{"compound": "Sb₄AsPS₄", "space_group": "Cm", "system": "(010) surface plane, 7.9 Å film", "method": "PBEsol", "E_vac − E_CBM [eV]": 4.91}
{"compound": "zircon-type hafnium silicate", "system": "(110) surface plane, 9.3 Å film", "method": "r²SCAN+D3(BJ)-ATM", "E_vac − E_CBM [eV]": 3.14}
{"compound": "Zn₃SO₂", "space_group": "Cmc2₁", "system": "(110) surface plane, 15.3 Å film", "method": "AM05", "E_vac − E_CBM [eV]": 4.48}
{"compound": "WSeTe", "space_group": "R3m", "system": "freestanding sheet, 3 layers", "method": "r²SCAN+D3(BJ)", "remark": "doubtful", "E_vac − E_CBM [eV]": 3.26}
{"compound": "zincblende cadmium selenide", "space_group": "F4̄3m", "system": "(110) surface plane, 6.5 Å film", "method": "PBEsol", "E_vac − E_CBM [eV]": 4.15, "expt.": "CdSe (hexagonal, P63mc): electron affinity = 4.95 eV"}
{"compound": "AlN", "space_group": "Fm-3m", "system": "(001) surface, 10.1 Å film", "method": "LDA", "E_vac − E_CBM [eV]": 1.37, "expt.": "AlN (wurtzite, P63mc): electron affinity = 1.9 eV (298 K)"}
{"compound": "InScO₃", "space_group": "C2/m", "system": "(100) surface plane, 23.0 Å film", "method": "LDA", "E_vac − E_CBM [eV]": 4.31}
{"compound": "AgCu₃O₂", "space_group": "R3̄m", "system": "(0001) surface plane, 12.3 Å film", "method": "PBE", "E_vac − E_CBM [eV]": 4.46}